DFT results

Formula; Space group; Case; Functional; Remark; Result
reactant complex of the gas-phase ligand exchange IrCp(CO)2 + AlH3 → IrH(CO)2 + AlH2Cp; -; calculated as a singlet; ωB97X-D3(BJ); -; "d(Ir–C) for the bond broken by the reaction 2.23 Å; bond order (Mayer) of the Ir–C bond broken on going from reactants to products 1.85; d(Al–H) for the bond broken by the reaction 1.61 Å; bond order (Mayer) of the Al–H bond broken on going from reactants to products 0.93; Ir-H internuclear distance for the bond formed in going from reactants to products 3.34 Å; Mayer bond index of the Ir-H bond that the reaction creates 0.00"
zinc-blende GeSi; F4̄3m; boron atom occupying a silicon lattice site (B_{Si}), ordered approximant, net defect charge -1 e, e-ph scattering omitted; HSE06 (partly with r2SCAN force constants) + T-matrix and Boltzmann transport; "the same calculation in r2SCAN missed its lab check on dopants that give free carriers; the real, disordered material conducts heat much less well"; "lattice heat conductivity for 1 × 10¹⁷ defects per cubic centimetre at room temperature 133 W/m·K; lattice thermal conductivity (LTC) with 1 × 10^18 defects/cm^3 at room temperature 132 W/m·K; κ_L at room temperature with 1 × 10¹⁹ defects/cm³ 128 W/m·K; κ_ph (T = 300 K, N_def = 1 × 10²⁰ cm⁻³) 105 W/m·K; κ_lat(300 K) at a defect concentration of 1×10²¹ cm⁻³ 59.1 W/m·K"